DFT results

Compound & Symmetry & System & Functional & Remark & Result \\
\hline
Sr2SnO4 & P2_1/c & +1.6% strain along [010], no Poisson relaxation & optB88-vdW & doubtful & directionally averaged hole effective mass (harmonic mean) 3.667 m₀ \\
C2Cl6Zn & P2_1/c & at 2 GPa & rVV10 & - & directionally averaged hole effective mass (harmonic mean) 1.377 m₀ \\
YMoN3 & Ama2 & - & BEEF-vdW & - & directionally averaged hole effective mass (harmonic mean) 0.827 m₀; median photon energy of the optical transitions 4.601 eV \\
Sn2SeTe & - & sheet & DFT-PBEsol & - & directionally averaged hole effective mass (harmonic mean) 0.085 m₀ \\
NaScAg2Cl6 & R3 & at 3 GPa & DFT (r2SCAN) & doubtful: two programs disagree under PBEsol & directionally averaged hole effective mass (harmonic mean) 3.306 m₀ \\
Rb4Mg2SnSi & Amm2 & - & mBEEF & - & directionally averaged hole effective mass (harmonic mean) 1.492 m₀ \\
C4H5N3O5 & P-1 & (001)-plane biaxial strain: -3.6%, cell clamped out of plane & SOGGA & doubtful & directionally averaged hole effective mass (harmonic mean) 3.841 m₀ \\
Mg2SnZnO4 & P2/m & at 4 GPa & SCAN & doubtful & directionally averaged hole effective mass (harmonic mean) 1.029 m₀ \\
Pb2SeTe & - & sheet & vdW-DF3-opt2 & doubtful & directionally averaged hole effective mass (harmonic mean) 0.163 m₀ \\
C10H4Br4N2 & Cc & at 6 GPa & HSE06+D3(BJ) & doubtful & directionally averaged hole effective mass (harmonic mean) 2.014 m₀ \\
Ag3PS4 & Pmn2_1 & -3.6% strain along [010], no Poisson relaxation & DFT (r2SCAN) & - & directionally averaged hole effective mass (harmonic mean) 1.082 m₀; strain energy per atom 7.733 meV/atom; σ (uniaxial, tension positive) -3.161 GPa \\
BeTiIrGa & F-43m & - & SCAN & - & directionally averaged hole effective mass (harmonic mean) 0.501 m₀ \\
ZnBe4S2Se3 & I-4m2 & - & DFT (r2SCAN) & - & directionally averaged hole effective mass (harmonic mean) 0.425 m₀ \\
HfSn2SSe5 & P3m1 & +1.5% uniaxial strain along [1-100] & HSE06+D3 & doubtful: two programs disagree under rev-vdW-DF2 & directionally averaged hole effective mass (harmonic mean) 0.512 m₀ \\
C20H28Se4 & P-1 & - & r²SCAN+D3(BJ) & - & directionally averaged hole effective mass (harmonic mean) 1.207 m₀ \\
Cs2CeBr6 & P-3m1 & - & SG4 & doubtful & directionally averaged hole effective mass (harmonic mean) 1.526 m₀ \\
Mg2HgSe2Te & Cmc2_1 & - & WC & - & directionally averaged hole effective mass (harmonic mean) 0.350 m₀ \\
InGa6P3As4 & R3m & +2% equibiaxial strain in (0001) & DFT (r2SCAN) & - & directionally averaged hole effective mass (harmonic mean) 0.154 m₀; strain energy per atom 9.158 meV/atom; ⟨σ∥⟩ (tension positive) 3.227 GPa \\
C4H11NO2 & P2_1/c & at 4.5 GPa & DFT (LDA) & - & directionally averaged hole effective mass (harmonic mean) 1.495 m₀ \\
Sr3TiGeO7 & I4mm & using the Sr3TiSnO7 cell parameters & HSEsol & doubtful & directionally averaged hole effective mass (harmonic mean) 1.522 m₀ \\
palmierite-type K2PbMo2O8 & - & - & AM05 & - & directionally averaged hole effective mass (harmonic mean) 1.074 m₀ \\
Zn3SSe2 & P3m1 & - & TM & - & directionally averaged hole effective mass (harmonic mean) 0.372 m₀ \\
ScHSSe & Cmc21 & +3% biaxial strain in the (010) plane, other dimensions held & DFT (LDA) & doubtful & directionally averaged hole effective mass (harmonic mean) 0.716 m₀ \\
IrSbP & P2_1/c & +0.8% equibiaxial strain in (001) & mBJ & - & directionally averaged hole effective mass (harmonic mean) 0.322 m₀ \\